{"compound": "InGaZnO₄ with an amorphous structure", "system": "reaction Zn-O + H2 → Zn-H + H-O of one molecule with one Zn-O bond, at one 1.99 Å bond picked for a low product, with the attacked Zn bonded to 4 O, and the leaving O to 1 Ga, 1 Zn and 1 In at angles of 100° and 116° to the bond", "method": "PBE0-D3(BJ) on r2SCAN+rVV10 geometries", "remark": "a learned potential made the glass", "theoretical E_LUMO − E_HOMO at Γ for the starting cell without the molecule [eV]": 3.42, "theoretical reactant-state energy gap of the cell at the Gamma point (molecule alongside) [eV]": 3.42}
{"compound": "aqueous [NbO(C₂H₄NO₂)(C₂H₅NO₂)(OH)₂] complex", "system": "distorted octahedral, singlet, ligand bound by 1 amine N and 2 carboxyl O, protonated at amine N; ligand, in any protonation state: glycinate", "method": "ωB97M-V/SMD//B3LYP-D4 with no outer waters", "IAO charge on Nb [e]": 1.78, "C₂H₄NO₂ ligand charge (IAO) [e]": -0.41, "C₂H₅NO₂ ligand charge (IAO) [e]": 0.11, "IAO charge on the oxo ligand [e]": -0.68, "mean IAO fragment charge per hydroxido ligand [e]": -0.40, "IAO charge on the most positive H [e]": 0.413}
{"compound": "theta-Al₂O₃", "system": "interstitial hydrogen atom, net spin 0 μB at charge +1 and 1 μB at charge 0", "method": "HSE06 + one-dimensional multiphonon theory", "remark": "one charge is never the lowest (negative U); from an extrapolated curve; other routes probably dominate; such values missed their lab check badly, and real capture can be far faster", "electron capture cross section by direct multiphonon emission at room temperature for the defect in charge state +1 [cm²]": 2.4e-16, "electron capture cross section by direct multiphonon emission at 150 K for the defect in charge state +1 [cm²]": 3.1e-16, "electron capture cross section by direct multiphonon emission at 450 K for the defect in charge state +1 [cm²]": 5.3e-16, "direct multiphonon electron capture coefficient at room temperature for the defect in charge state +1 [cm³/s]": 4.5e-09, "thermal activation energy of σn near 300 K, electron capture at q = +1 [eV]": 0.02}
{"compound": "hydroxylated monoclinic HfO₂(1̄11), with 2.3 terminal OH and 2.3 bridging OH per nm²", "system": "reaction O-H* + O-SiH2(NEt2)* → (O)2SiH2* + HNEt2 (later ligand exchange; following O-H* + SiH2(NEt2)2 → O-SiH2(NEt2)* + HNEt2; the grafted Si is bonded to one O of the surface), 1.31 nm² cell", "method": "RPBE//r2SCAN+rVV10", "remark": "r2SCAN+rVV10 missed its lab check on barriers; other bonds change too; the path ends above the lowest product, and the step's own rise may be far lower", "overall Ea (max. rise from any state to a later state, incl. desorption) [eV]": 0.61}
{"compound": "gaseous YOBr", "system": "name: bromooxoyttrium", "method": "G0W0@ωB97X-D3(BJ)//ωB97X-D3(BJ)", "remark": "not checked against measurements", "binding energy of occupied level 1, counted from the highest, with levels of like energy grouped [eV]": 9.3, "binding energy of occupied level 2, counted from the highest, with levels of like energy grouped [eV]": 9.9, "binding energy of occupied level 3, counted from the highest, with levels of like energy grouped [eV]": 10.0, "binding energy of occupied level 4, counted from the highest, with levels of like energy grouped [eV]": 10.2, "binding energy of occupied level 5, counted from the highest, with levels of like energy grouped [eV]": 10.3, "binding energy of occupied level 6, counted from the highest, with levels of like energy grouped [eV]": 10.9}
{"compound": "4H-SiC", "space_group": "P63mc", "system": "B on C's site next to Cl on C's site, 4H polytype, charge -2, on the C site with 4 Si at 1.88 to 1.90 Å and the C site with 4 Si at 1.89 Å, atom: Cl with 4 Si at 2.17 to 2.62 Å, part of the defect", "method": "HSE06 ΔSCF on r2SCAN geometries", "remark": "such values missed their lab check, which had only other elements", "Cl 2p core-level binding energy shift relative to substitutional Cl on the C site in charge state +3 [eV]": -3.03}
{"compound": "GaN (101̄0) slab with every top Ga bonded to one OH and every top N to one H, plus 2.0 adsorbed HCl per nm²", "system": "0.99 nm² cell", "method": "r2SCAN+rVV10", "remark": "from a provisional projection", "average Ga-N back-bond ICOHP before surface modification (bonds that stay intact, surface Ga that receives 1 added Cl) [eV]": -5.52, "mean ICOHP of the intact Ga–N back bonds after modification, for surface Ga bonded to 1 added Cl [eV]": -5.57}
{"compound": "tetragonal rutile SnO₂", "system": "nitrogen replacing oxygen paired with zinc replacing tin, charge -2, spin 1/2, about C2v symmetry, nucleus: Sn with 5 O at 2.07 to 2.10 Å and 1 N at 2.08 Å, 2.08 Å from the atom with the most spin, mean of 2 alike", "method": "PBEsol on HSE06 geometries", "remark": "the isotropic part lacks core polarization", "isotropic ¹¹⁹Sn hyperfine coupling constant A_iso [MHz]": 539, "anisotropic ¹¹⁹Sn hyperfine coupling constant b (A∥ = a + 2b) [MHz]": 8.11}
{"compound": "α-cristobalite SiO2(101) with 4.9 single silanols per nm²", "system": "band of the O-H stretch of OH bonded to Hf (one mode per cell) at the reacting site after the step O-Hf(OMe)3* + H2O → O-Hf(OH)(OMe)2* + MeOH (earlier: Hf(OMe)4 monomer binds at O-H and loses OMe as MeOH), 1.6 nm² cell", "method": "r2SCAN+rVV10", "remark": "not checked against measurements; the product may have lower forms", "infrared intensity per cell for polarization perpendicular to the surface [km/mol]": 15}
{"compound": "gaseous RhClBr", "system": "name: bromochlororhodium", "method": "binary-encounter-Bethe (BEB) theory on Hartree-Fock orbitals with an ωB97M-V threshold", "remark": "not checked against measurements", "total electron ionization cross section at 12 eV [Å²]": 0.348}
{"compound": "Mo(C6H6)2 adsorbed on Mo(321) precovered with 6.6 CO per nm²", "system": "1.67 nm² cell", "method": "RPBE//rev-vdW-DF2", "remark": "the same calculation in rev-vdW-DF2 missed its lab check on clean surfaces; a bond is so stretched that an adsorbate may be little more than its pieces", "chemisorption or physisorption energy (negative if bound) [eV]": 0.20}
{"compound": "a-InZnO (In:Zn = 2:1)", "system": "In atom (bonded to 5 O at 2.09 to 2.24 Å), defect-free, quenched sample 3", "method": "r2SCAN with semicore states", "remark": "such values missed their lab check, which had only other elements; a learned potential made the glass", "indium-115 quadrupolar coupling C_Q [MHz]": 222}
{"compound": "Ga–O bond cleavage in GaF₂(H₂O)-OGa(OH)₂(H₂O) (a cluster model of Ga₂O₃) by H₂O₂ in aqueous solution with the reagent's O–O bond left intact", "system": "3 further explicit waters, etchant at 1 mol/L, a path on which the metal first binds the new group", "method": "ωB97M-V/SMD//B3LYP-D4", "remark": "this method missed its lab check; includes the metal's uptake of water; the metal may hold too few waters; forms with a further bridge, which can be much lower, were left out", "Eel(reactant complex) − Eel(separated reactants) [kJ/mol]": -110.3, "electronic energy of the first transition state (Ga–O bond formation with hydrogen transfer) with respect to the isolated reactants [kJ/mol]": -76.3, "reaction intermediate electronic energy (bond not yet cleaved, incoming non-water group coordinated to the metal, zero at infinitely separated reactants) [kJ/mol]": -103.1, "electronic energy of the second transition state (Ga–O bond breaking) with respect to the isolated reactants [kJ/mol]": -70.5, "ΔE_elec of the product complex vs. separated reactants [kJ/mol]": -76.5}
{"compound": "the transition state of the gas-phase ligand exchange BCl(CH3)2 + Al(CH3)3 → B(CH3)3 + Al(CH3)2Cl", "system": "singlet path", "method": "ωB97X-D3(BJ)", "Al-Cl distance (forming bond) [Å]": 2.43, "Mayer bond order between the bond-forming Al and Cl atoms": 0.41}
{"compound": "16-formula-unit rock-salt MgO supercell with 2 Li_Mg and 2 F_O", "system": "lowest arrangement found, stress-free, space group Fmmm, pseudocubic axes a ≤ b ≤ c", "method": "PBEsol on r2SCAN+rVV10 geometries", "remark": "not checked against measurements", "mean Born dynamical charge of fluorine in the a direction [e]": -1.44, "site-averaged b-axis Born effective charge of fluorine [e]": -1.25, "site-averaged BEC of F along c [e]": -1.25, "mean Born dynamical charge of oxygen in the a direction [e]": -1.89, "site-averaged b-axis Born effective charge of oxygen [e]": -1.92, "site-averaged BEC of O along c [e]": -1.92}
{"compound": "bare TiN(100)", "system": "N atom (in C9H24N3Zr; bonded to 2 C and Zr, and to Ti of the surface; one of 2 alike) of the adsorbed product of the step Zr(NEtMe)4 → Zr(NEtMe)3* + NEtMe*, coverage 0.86 per nm²", "method": "r2SCAN on r2SCAN+rVV10 geometries", "remark": "the product may have lower forms; the hole is probably overscreened in this small cell", "Bader atomic charge q(N) in the core-hole final state, hole charge counted [e]": -1.22, "increase in the adsorbate's Bader electron population with the core hole (an overestimate of the charge transfer)": 0.67}
{"compound": "amorphous In-Ga-Zn oxide (In:Ga:Zn = 2:1:2)", "system": "In atom (bonded to 6 O at 2.13 to 2.25 Å), defect-free, quenched sample 7", "method": "r2SCAN with semicore states", "remark": "such values missed their lab check, which had only other elements; a learned potential made the glass", "indium-115 quadrupolar coupling C_Q [MHz]": 159}
{"compound": "added Ni atom in a-Y₂O₃", "system": "mean over cells' lowest sites", "method": "DD-PBE0 on r2SCAN geometries", "remark": "not checked against measurements; a learned potential made the glass", "E(3+/2+) - E_VBM [eV]": 1.07, "E(2+/+) - E_VBM [eV]": 2.97}
{"compound": "elementary step I2* → 2 I* on CoSi₂(110) with mixed Co/Si termination", "method": "optB88-vdW//rev-vdW-DF2", "remark": "the same calculation in rev-vdW-DF2 missed its lab check; no saddle, as the path falls straight to the products; a reactant or product has no intact minimum", "apparent activation energy along the proposed path, relative to the reactant in the gas phase [eV]": -1.24}
{"compound": "CuAu-I ordered In₀.₅Ga₀.₅As", "space_group": "P4̄m2, No. 115", "system": "gold replacing gallium, an ordered alloy, in its lowest form at each charge", "method": "DD-r2SCAN", "remark": "not checked against measurements", "algebraically smallest eigenvalue of Pij, the elastic dipole tensor, in the -1 charge state with EF at the valence-band edge (positive if the crystal expands) [eV]": -0.4, "P2 (principal elastic dipole components ordered P1 ≤ P2 ≤ P3, positive = expansive), q = -1, EF = E_VBM [eV]": 2.5, "highest principal component of the elastic dipole tensor, P_max (charge state -1, Fermi level at the valence band maximum, positive for expansion of the host) [eV]": 2.5}
{"compound": "Ir(111), with a quarter layer of O in fcc hollows (2×2)", "system": "O atom (bonded to H and Si, and to Ir of the surface; donating an H bond to O) of intact adsorbed SiMe3(OH), coverage 0.98 per nm²", "method": "r2SCAN on r2SCAN+rVV10 geometries", "initial-state Bader charge of O (no core hole) [e]": -1.39, "Bader atomic charge q(O) in the core-hole final state, hole charge counted [e]": -0.91, "increase in the adsorbate's Bader electron population with the core hole (an overestimate of the charge transfer)": 0.30}
{"compound": "borophosphosilicate glass with a 3:2:14 molar ratio of boron to phosphorus to silicon (model composition Si₂₈B₆P₄O₇₅)", "system": "reaction Si-O + H2S → Si-SH + H-O of one molecule with one Si-O bond, at one 1.62 Å bond picked as typical, with the attacked Si bonded to 4 O, and the leaving O to 2 Si at an angle of 136° to the bond", "method": "r2SCAN+rVV10", "remark": "barely checked against measurements; the glass is a bond-switching model; probably about 0.2 eV too low, to judge by coupled cluster on molecules", "barrier height ΔE‡ relative to the infinitely separated molecule and glass [eV]": 2.25, "reaction barrier measured from the molecule's most stable state beside the bond [eV]": 1.75}
{"compound": "monoclinic ZrO2", "space_group": "P21/c", "system": "Ga on Zr's site, charge +2, spin 3/2, about C1 symmetry, nucleus: Zr with 7 O at 2.02 to 2.29 Å, 2.29 Å from the atom with the most spin", "method": "DD-PBE0 on HSE06 geometries", "remark": "a lower, rearranged state exists", "CQ(⁹¹Zr) [MHz]": -45.1, "atomic spin population (Voronoi partitioning) [electrons]": -0.022}
{"compound": "MgZn3Se4", "space_group": "P-43m", "system": "P on Zn's site, an ordered alloy", "method": "HSE06 hybrid DFT", "PL FWHM (300 K, hole capture, initial charge 0) [eV]": 0.54}